Computed values

Within RPBE//rev-vdW-DF2, the reaction MoCp(CO)2(NO)* → Mo(CO)2(NO)* + (Cp)* on Mo(321) precovered with 10.8 O per nm² (simulation cell of 1.67 nm² in the surface plane) (remark: the surface itself rearranges; the layer rearranges into a higher form than its reference, and a lower one may exist; only an estimate, as no saddle converged; the clean surface's value is doubtful) is found to have an energy of the transition state less that on the clean surface, both relative to the gas of 4.09 eV.
Within HSE06 on r²SCAN geometries, an In atom (bonded to 6 O; 3.29 Å from the defect) at an O vacancy with one H 4.1 Å away (charge -1; as H on metal; the missing O was bonded to 3 In and 1 Ga; the metals nearest to the vacant site are In at 1.6 Å, In at 1.7 Å, In at 2.5 Å, In at 3.3 Å and In at 3.4 Å) in In-Ga-Zn oxide (amorphous, 4:1:1 metal atomic ratio) (remark: such values missed their lab check, which had only other elements; a learned potential made the glass; it may ionize in a larger cell; metals trap two of the electrons, and in HSE06 such forms are almost never as stable as charge +1) is found to have a quadrupole coupling C_Q of ¹¹⁵In of -242 MHz.
Chromium diffusing by the vacancy mechanism in ruthenium aluminide in Pm-3m, #221 (substituting for Ru, as a complex with a vacant Ru site) was studied in RPBE on r²SCAN geometries (remark: the same calculation in r2SCAN missed its lab check; an upper bound), where its activation energy of diffusion at a fixed vacancy concentration equals 2.00 eV.
[Ru(C₂H₇NO)₂(H₂O)₂]3+ = [Ru(C₂H₆NO)(C₂H₇NO)(H₂O)₂]2+ + H+ (aqueous) (ligand, in any protonation state: ethanolamine) was studied in r²SCAN-D4/SMD//B3LYP-D4 with no outer waters and a literature proton hydration energy (remark: the same calculation in ωB97M-V/SMD missed its lab check; the method's mean absolute error on like measurements is 4.0 log units), where its pKa at 25 °C equals -6.9.
Within HSE06, Bi on Mg's site in MgZn3Se4 in P-43m (an ordered alloy) (remark: a further charge may be stable) is found to have a lowest stable charge of 0.00 e.
Within r2SCAN, an extra Ag atom in amorphous W50Si20N30 (relaxed from the largest voids, mean over sites) (remark: a learned potential made the glass) is found to have a Bader charge of Ag (at the easiest hop's saddle) of -0.19 e, a Bader volume of Ag (at the easiest hop's saddle) of 16.9 Å³, a magnetic moment of Ag (at the easiest hop's saddle) of 0 μB and a distance from Ag to its nearest atom (at the easiest hop's saddle) of 2.32 Å.
The band of the symmetric Si-C stretch of CH3 bonded to Si (mixed with the symmetric Si-O stretch of O bonded to two Si; one mode per cell) at the reacting site after the step O-H* + SiMe3(NMe2) → O-SiMe3* + HNMe2 on Si(100)-(2×1), with one OH and one H on each dimer, and every OH on the same side of the row (1.2 nm² cell) was studied in PBEsol (remark: not checked against measurements; the product may have lower forms), where its infrared intensity (per cell, field normal to the surface) equals 0.8 km/mol.
the transition state for the gas-phase abstraction reaction Sn(CH₃)₄ + CH₃ → Sn(CH₂)(CH₃)₃ + CH₄ (doublet-state reaction) was studied in ωB97X-D3(BJ), where its magnitude of the imaginary frequency equals 1844 cm-1, its total Hirshfeld charge on the first reactant's atoms equals 0.01 e and its net spin population on the first reactant's atoms equals 0.50.
An O atom (in C5H7O2; bonded to C, and to Hf of the surface) of reacted acetylacetone (enol) (split into C5H7O2 (on Hf) and H (on O)) on hydroxylated monoclinic HfO2(-111), with 2.3 terminal OH, 2.3 bridging OH and 2.3 H2O per nm² (coverage 0.76 per nm²) was studied in HSE06 ΔSCF on r²SCAN+rVV10 geometries (remark: not checked against measurements; other products may be lower), where its core-level O 1s binding-energy shift (relative to O bonded to C in gaseous Hacac) equals -0.86 eV.
the reaction CuCl* → Cu* + Cl* on Al/Cu-terminated θ-CuAl2(101) was studied in RPBE//rev-vdW-DF2 (remark: this method puts whole depositions too far uphill), where its reaction energy (each species adsorbed separately) equals -0.19 eV.
Within PBEsol, indium diffusion in bulk face-centered cubic iridium (remark: the same calculation in r2SCAN missed its lab check) is found to have an energy of the substitutional In above the most stable state of In there of 0.00 eV and an energy of the pair of substitutional In and a vacancy on Ir sites above the most stable state of In there of 1.52 eV.
Within ωB97M-V//ωB97X-D3(BJ), gaseous NbF4(NCMe) (name: (acetonitrile)tetrafluoroniobium) (remark: not checked against measurements) is found to have an adiabatic electron affinity (the anion is rearranged) of 2.12 eV.